{"formula": "L12 Pt3Ga", "case": "r2SCAN structure", "xc": "r2SCAN with spin–orbit coupling + Boltzmann transport with a constant relaxation time", "remark": "the same calculation in r2SCAN missed its lab check on Hall coefficients for a constant mean free path; the lattice has imaginary phonons at 295 K in one or more functionals", "295 K ordinary Hall coeff. (low field, − for electrons, + for holes) [×10⁻¹⁰ m³/C]": 0.439}
{"formula": "Ga-doped polar orthorhombic ZrO2 (Pca2₁) with Ga on 12.5% of cation sites and charge-compensating vacancies on 3.12% of O sites", "case": "(111) film at +2% biaxial strain, one quasi-random Zr28Ga4O62 cell, single domain, axis 1 the long one and 3 along the polarization as counted from fluorite", "xc": "r2SCAN+rVV10", "remark": "not checked against measurements; the polar phase is strongly distorted", "second-order elastic constant C11 [GPa]": 256, "second-order elastic constant C22 [GPa]": 349, "second-order elastic constant C33 [GPa]": 354, "second-order elastic constant C23 [GPa]": 121, "second-order elastic constant C13 [GPa]": 72, "second-order elastic constant C12 [GPa]": 99}